Computed values

When GeSi3C3Sn in P3m1 is calculated with PET-OMat-S (machine-learned potential), the elastic constant C44 is 76.21 GPa.

We ran PET-OMat-S (machine-learned potential) on C₅Ti₄V in No. 166 and found that its elastic constant C44 is 181.8 GPa, its Poisson's ratio (Hill average) is 0.226, its longitudinal speed of sound in a polycrystal is 9.762 km/s, its transverse speed of sound in a polycrystal is 5.812 km/s and its elastic Debye temperature is 891.0 K.

When AgAs₂Sn₂ in No. 166 is calculated with PET-MAD-S 1.6 (machine-learned potential), the elastic constant C44 is 4.00 GPa and the Poisson's ratio (Hill average) is 0.400.

We ran PET-OMat-S (machine-learned potential) on Fe₃LaSn₂ in No. 191 and found that its elastic constant C44 is 44.43 GPa, its Poisson's ratio (Hill average) is 0.239, its longitudinal speed of sound in a polycrystal is 4.230 km/s, its transverse speed of sound in a polycrystal is 2.476 km/s and its elastic Debye temperature is 305.2 K.

We ran MACE-MPA-0 (machine-learned potential) on BrCuO₂Pb₂ in No. 166 and found that its elastic constant C44 is 12.27 GPa, its Poisson's ratio (Hill average) is 0.398, its longitudinal speed of sound in a polycrystal is 3.185 km/s, its transverse speed of sound in a polycrystal is 1.311 km/s and its elastic Debye temperature is 154.5 K.

When Cd₅Li₂ in No. 127 is calculated with PET-OMAD-S (machine-learned potential), the elastic constant C44 is 4.90 GPa, the Poisson's ratio (Hill average) is 0.373, the longitudinal speed of sound in a polycrystal is 2.935 km/s, the transverse speed of sound in a polycrystal is 1.322 km/s and the elastic Debye temperature is 163.9 K.

When AlGaIn₂Sb₄ in No. 82 is calculated with PET-OMat-S (machine-learned potential), the elastic constant C44 is 28.95 GPa.

We ran PBE+D3(BJ) on ZrSe2 in P-3m1 and found that its elastic constant C44 is 15.35 GPa and its Poisson's ratio (Hill average) is 0.200.

When AsIn₃P₂ in No. 119 is calculated with rev-vdW-DF2, the elastic constant C44 is 35.85 GPa, the Poisson's ratio (Hill average) is 0.292, the Vickers hardness (empirical estimate) is 4.093 GPa, the longitudinal speed of sound in a polycrystal is 4.360 km/s, the transverse speed of sound in a polycrystal is 2.362 km/s and the elastic Debye temperature is 260.2 K.

When antimony sulfide in No. 166 is calculated with PET-OMat-S+D3(BJ) (machine-learned potential), the elastic constant C44 is 20.98 GPa.

We ran PET-OMat-S+D3(BJ) (machine-learned potential) on gamma-In2S3 in P-3m1 and found that its elastic constant C44 is 12.82 GPa and its Poisson's ratio (Hill average) is 0.272.

We ran PBE on Hg₃S₂Te in No. 119 and found that its elastic constant C44 is 15.55 GPa, its Poisson's ratio (Hill average) is 0.367, its longitudinal speed of sound in a polycrystal is 2.875 km/s, its transverse speed of sound in a polycrystal is 1.318 km/s and its elastic Debye temperature is 142.3 K.

We ran GFN1-xTB (tight binding) on AsGa₃P₂ in No. 156 and found that its elastic constant C44 is 32.21 GPa, its Poisson's ratio (Hill average) is 0.267, its Vickers hardness (empirical estimate) is 5.403 GPa, its longitudinal speed of sound in a polycrystal is 5.195 km/s, its transverse speed of sound in a polycrystal is 2.929 km/s and its elastic Debye temperature is 341.3 K.

We ran MACE-MPA-0 (machine-learned potential) on Co₃Cu₃FeMo in No. 115 and found that its elastic constant C44 is 107.8 GPa.

We ran MACE-MPA-0 (machine-learned potential) on CNbSiTi in No. 160 and found that its elastic constant C44 is 64.16 GPa, its Poisson's ratio (Hill average) is 0.318, its longitudinal speed of sound in a polycrystal is 6.793 km/s, its transverse speed of sound in a polycrystal is 3.510 km/s and its elastic Debye temperature is 489.0 K.

When AlIn₂N₄Y in No. 156 is calculated with PET-MAD-S 1.6 (machine-learned potential), the elastic constant C44 is 33.91 GPa.

We ran SevenNet-0 (machine-learned potential) on Ge₁₁Si in No. 156 and found that its elastic constant C44 is 15.30 GPa.

When GdIr₂KS₆ in No. 123 is calculated with PET-OMat-S (machine-learned potential), the elastic constant C44 is 22.30 GPa, the Poisson's ratio (Hill average) is 0.362, the longitudinal speed of sound in a polycrystal is 4.648 km/s, the transverse speed of sound in a polycrystal is 2.162 km/s and the elastic Debye temperature is 265.4 K.

When Ag₉Pd₅ in No. 156 is calculated with PET-OMAD-S (machine-learned potential), the elastic constant C44 is 36.66 GPa.

We ran PBE on HgTe₂Zn in No. 160 (remark: doubtful) and found that its elastic constant C44 is 14.84 GPa, its Poisson's ratio (Hill average) is 0.318, its longitudinal speed of sound in a polycrystal is 3.012 km/s, its transverse speed of sound in a polycrystal is 1.557 km/s and its elastic Debye temperature is 162.1 K.

We ran PET-MAD-S 1.6 (machine-learned potential) on WSiC2 in P3m1 and found that its elastic constant C44 is 45.04 GPa.

We ran SevenNet-0 (machine-learned potential) on AlGa₂O₆Sc in No. 146 and found that its elastic constant C44 is 72.67 GPa, its Poisson's ratio (Hill average) is 0.316, its longitudinal speed of sound in a polycrystal is 7.776 km/s, its transverse speed of sound in a polycrystal is 4.037 km/s and its elastic Debye temperature is 621.1 K.

When AlCa₂NbO₆ in No. 123 is calculated with MACE-MPA-0 (machine-learned potential), the elastic constant C44 is 72.06 GPa.

We ran PBEsol on face-centered cubic gold and found that its elastic constant C44 is 35.26 GPa, its Poisson's ratio (Hill average) is 0.435, its longitudinal speed of sound in a polycrystal is 3.285 km/s, its transverse speed of sound in a polycrystal is 1.111 km/s and its elastic Debye temperature is 146.4 K. Experiment gives it a C44 of 42.2 GPa (fcc), a Poisson's ratio of 0.42 (fcc), a longitudinal speed of sound of 3240 m/s (293 K, hard-drawn), a transverse speed of sound of 1200 m/s (293 K, hard-drawn) and a Debye temperature of 170 K (3-layer polytype, calorimetric, Debye curve fitted where Cm = half of 3R).